Simulation summary

| Crystal | Case | Functional | Remark | Standard deviation of the whole ESR pattern from In, Ga and H hyperfine splittings [mT] | Standard deviation of the whole ESR pattern from In, Ga and H hyperfine splittings (without the nucleus that adds most) [mT] | Participation ratio of the spin (as a share of a cell of about 170 atoms) |
|---|---|---|---|---|---|---|
| low-density a-InGaZnO4 (ρ = 5.24 g/cm³) | O vacancy (charge +1; the missing O was bonded to 2 In and 1 Zn; nearest metals Zn at 1.9 Å, In at 2.3 Å, In at 2.5 Å, Ga at 3.1 Å and Ga at 3.8 Å) | r2SCAN | not checked against measurements; a learned potential made the glass; this form is never the stable one in HSE06 | 43.5 | 21.7 | 0.038 |